[GGA-PBEsol] Ga3Al3B2P8 (R3m): enthalpy of formation = -0.3 eV/atom
[GGA-PBEsol] Cs₃MoNaO₈W (P3m1): enthalpy of formation = -2.2 eV/atom
[LDA] La2ScRhZn2 (I4/mmm) (remark: doubtful: it includes the strain energy of another functional's geometry): enthalpy of formation = -0.4 eV/atom
[r²SCAN] GeIrRuTi (I-4m2): enthalpy of formation = -0.7 eV/atom
[vdW-DF3-opt2] GeInPd₅ (P4/mmm) (remark: doubtful: it includes the strain energy of another functional's geometry): enthalpy of formation = -0.5 eV/atom
[r²SCAN] Cu₂GaInS₄ (I-42m): enthalpy of formation = -0.7 eV/atom
[HSE] AgCuV₃ (I4mm) (remark: doubtful: it includes the strain energy of another functional's geometry): enthalpy of formation = 0.1 eV/atom
[vdW-DF2] CuGaLaPt (R3m) (remark: doubtful: it includes the strain energy of another functional's geometry): enthalpy of formation = -0.6 eV/atom
[GGA-PBEsol] AlGaPSb (P-4m2): enthalpy of formation = -0.2 eV/atom
[MS-PBEl] B1 MgTe: enthalpy of formation = -0.9 eV/atom [expt.: MgTe (wurtzite, P63mc): formation enthalpy -1.085 eV/atom (298 K)]
[GGA-PBEsol] LaYRu2Ge2Si4 (Amm2): enthalpy of formation = -0.7 eV/atom
[r²SCAN] AgAlMg₂S₄ (I-42m): enthalpy of formation = -1.3 eV/atom